Simulation summary

[HSE06] AgNi2Au2Sn intermetallic (Imm2) (remark: doubtful: the cell and its end members may not have kept one structure): energy of mixing from AgNi4Sn and AgAu4Sn in the F-43m structure = 30.11 meV/atom